Within PBEsol, a neutral vacant As site in Cs4Au2AsBi (Amm2) (32-atom cell, from the pure elements) is found to have a defect formation energy of 2.3 eV.
Within r2SCAN, a neutral P-on-Sb antisite (site 2 of 2) in In2PSb (P1) (36-atom cell, from the pure elements) is found to have a defect formation energy of -0.1 eV.
Neutral Se on the Ga site (site 4 of 4) in Ga4Se3S (C2/m) (32-atom cell, from the pure elements) was studied in r²SCAN+D3(BJ), where its defect formation energy equals 2.8 eV.
A neutral vacant Pd site in PdCu4 (C2/m) (30-atom cell, Pd-rich) was studied in HSE06 (remark: doubtful: it includes the strain energy of another functional's geometry), where its defect formation energy equals 1.5 eV.
A neutral vacant Al site (8-fold site) in Ru3Ir2Cu2Al3 (P-1) (30-atom cell, from the pure elements) was studied in PBEsol, where its defect formation energy equals 4.3 eV.
Within LDA, a neutral vacant Zn site in ZnNi2Se4 (I4_1/amd) (28-atom cell, from the pure elements) (remark: doubtful: it includes the strain energy of another functional's geometry) is found to have a defect formation energy of 1.3 eV.
Within LDA, the neutral Ta self-interstitial in TaPt2SSe5 (P3m1) (36-atom cell, from the pure elements) (remark: doubtful: it includes the strain energy of another functional's geometry) is found to have a defect formation energy of 0.0 eV.
A neutral Ge interstitial in Sr2Au4ZnGe3 (P-4m2) (30-atom cell, from the pure elements) was studied in PBEsol, where its defect formation energy equals 2.0 eV.